{"compound": "am-InGaZnO₄", "system": "In atom (bonded to 4 O; 2.97 Å from the defect) at an O vacancy holding two H (charge +2; as one H on metal and a hydroxyl; the missing O was bonded to 3 In and 1 Zn; nearest metals Zn at 1.7 Å, In at 2.2 Å, In at 2.3 Å, In at 2.5 Å and Zn at 3.0 Å)", "method": "r²SCAN", "remark": "such values missed their lab check, which had only other elements; a learned potential made the glass", "¹¹⁵In quadrupolar coupling constant C_Q [MHz]": 273, "electric-field-gradient (EFG) asymmetry η": 0.81}